{"formula": "near-interface C dangling bond backed by three Si, Al2O3 on 4H-SiC(0001)", "case": "0.9 Å into the 4H-SiC from interface 2, the C face, (000-1), of 4H-SiC against Al2O3, total charge +1, reaction: among the atoms of C-H + H on an anion, a step that breaks C-H, C-Al, O-Al and O-H and forms C-H, C-H, O-Al, Al-O, O-Al, Al-H and Al-O", "xc": "HISS", "remark": "one path at one site in one model; not checked against measurements", "initial-state energy relative to the neutral dangling bond, gas-phase H2 and a hole at the 4H-SiC valence-band maximum [eV]": -3.99, "relative energy of the final state (reference: neutral DB, H2 gas molecule, hole at E_V of 4H-SiC) [eV]": -2.99}